First-principles data

* K4BeP2 (space group R-3m): vdW-DF3-opt1 (remark: doubtful: it includes the strain energy of another functional's geometry) formation enthalpy -0.44 eV/atom
* Ca₂Cu₂Ga (1 0 0) (space group Immm), 8.5 Å film: DFT (LDA) (remark: doubtful) electronic DOS in a window of about ±0.2 eV centered on the Fermi energy 0.479 states/eV per atom
* WAs₂ (0 1 0) (space group Cmc2₁), 5.9 Å film: hybrid DFT (HSE06) calculated bandgap 0.00 eV
* CdHg3Te4 (space group I-42m): r2SCAN+D4 calculated bandgap 0.00 eV
* RuCoCu₂ (1 1 0) (space group P4/mmm), 7.1 Å film: PET-OMat-S (machine-learned potential) surface energy σ 1.98 J/m²
* LiSr₄Bi₃O₁₂ (space group Im3̄m): MACE-MPA-0+D3(BJ) (machine-learned potential) G_VRH 52.24 GPa, Young's modulus (Voigt–Reuss–Hill average) 132.2 GPa, elastic stiffness coefficient c11 198.2 GPa, elastic stiffness coefficient c12 42.00 GPa, elastic stiffness coefficient c44 39.70 GPa, maximum phonon frequency at Γ (simulation cell) 741.1 cm⁻¹
* 1T-TaS₂, isolated sheet, 2 layers: r2SCAN+D3(BJ) average nearest-neighbour interatomic distance 2.466 Å, vertical height h between the lowest and highest atoms 8.989 Å, mean interlayer spacing ⟨d⟩ 5.953 Å
* fluorite-type PtSn2 (space group Fm-3m), V substituting for Sn, 1 in 16: PBEsol+SOC electronic DOS in a window of about ±0.4 eV centered on the Fermi energy 0.442 states/eV per atom, total spin moment m_s of the cell 2.032 μB, largest single-site spin moment (m_max) 2.021 μB, maximum magnitude of the site-projected orbital moment 0.028 μB
* Hf4MoPd3 (space group P4/mmm), (110) surface, 11.5 Å film: vdW-DF-cx electronic DOS in a window of about ±0.2 eV centered on the Fermi energy 0.997 states/eV per atom
* Mo₂RuTe₄ (1 0 0) (space group P1̄), 13.8 Å film: HSEsol calculated bandgap 0.61 eV
* Cu2ZnSnS4 (space group I-4), Si substituting for Sn, 20% Si: hybrid DFT (HSE06) unit-cell parameter a 5.424 Å, cell parameter along the c axis 10.79 Å, average of the 4 shortest interatomic distances from the doping site 2.158 Å, relative variation of the volume per atom -1.867 %
* Mo6NiGa (space group Pm-3): DFT (r2SCAN) calculated bandgap 0.00 eV
* NaCaCoH6 (space group F-43m), neutral Na vacancy, 36-atom cell: SCAN0 (remark: doubtful) calculated largest gap near E_F 3.706 eV
* CuAlSeTe (space group I2₁2₁2₁): DFT (r2SCAN) unit-cell parameter a 5.834 Å, lattice constant b 5.837 Å, cell parameter along the c axis 11.49 Å
* CrAu₈ (space group I4/mmm), Pt_Au defect (next to 10 Au and 2 Cr), 1 in 24: DFT (r2SCAN) electronic DOS in a window of about ±0.4 eV centered on the Fermi energy 0.337 states/eV per atom, spin polarisation in the vicinity of the Fermi level 12.95 %, largest single-site spin moment (m_max) 3.991 μB
* CsY₂F₇ (space group Cmmm): HISS calculated largest gap near E_F 9.858 eV, calculated ε(lowest unoccupied) − ε(highest occupied) 9.858 eV
* SrAg2In5, (010) film, about 12 Å thick (on the ordered crystal's own axes), with Pb for the outermost In: hybrid DFT (HSE06) work function Φ 3.66 eV
* CsIBr2 (space group R-3m), (11-20) surface, 6.4 Å film: vdW-DF3-opt1 electron affinity χ 4.40 eV
* WIrRhAl (space group I4/mmm): DFT (PBEsol) longitudinal wave speed c_L in a polycrystal 5.763 km/s, shear sound speed (polycrystalline) 3.312 km/s, Debye temperature from elastic constants 455.4 K
* Cu₅Sn (1 0 0) (space group Cmmm), 5.7 Å film: DFT (PBEsol) surface energy σ 1.41 J/m²
* Ag2Cu2O3 (space group Fddd), N substituting for O (next to 4 Cu), 1 in 12: DFT (r2SCAN) (remark: doubtful) substitution energy 3.04 eV
* TaPtSe₃Te (space group Cm): HSE06+D3(BJ) bulk modulus 52 GPa
* PuGe₃ (space group P4/mmm), La_Pu defect, 1 in 8: DFT (PBEsol) substitution energy 0.49 eV
* CaNi₄O₈ (space group R3̄m): DFT (PBEsol) electronic DOS in a window of about ±0.4 eV centered on the Fermi energy 0.614 states/eV per atom, spin polarisation in the vicinity of the Fermi level 32.29 %, largest single-site spin moment (m_max) 1.234 μB
* Cu3Au-type CrPt₃, Ir_Pt defect, 1 in 24: DFT (PBEsol) substitution energy 0.18 eV
* NbAu₄Ag (1 1 0) (space group P4/mmm), 4.1 Å film: DFT (PBEsol) surface energy σ 1.46 J/m²
* Mg₅MnPt₆ (0 0 1) (space group Immm), 6.2 Å film: hybrid DFT (HSE06) spin polarisation in the vicinity of the Fermi level 13.09 %, largest single-site spin moment (m_max) 4.330 μB
* CoNiIr₂ (space group P4/mmm): PET-OMat-S (machine-learned potential) (remark: doubtful: the cell and its end members may not have kept one structure) energy relative to the composition-weighted average of CoIr₃ and CoNi₃ in their Pm3̄m forms 17.43 meV/atom
* TiNbSi₄ (space group C2/m), neutral V_Nb defect, 36-atom cell: WC electronic DOS in a window of about ±0.4 eV centered on the Fermi energy 0.333 states/eV per atom
* Mg2GaGe (space group P21/m), (010) surface, 4.0 Å film: AM05 (remark: doubtful: it includes the strain energy of another functional's geometry) surface energy σ 0.74 J/m²
* Au3Sn2 (space group Fdd2), (010) surface, 10.4 Å film: TM electronic DOS in a window of about ±0.2 eV centered on the Fermi energy 0.378 states/eV per atom
* AgAlSe₂ (1 0 1) (space group P4₂/m), 8.6 Å film: DFT (r2SCAN) surface energy σ 0.37 J/m²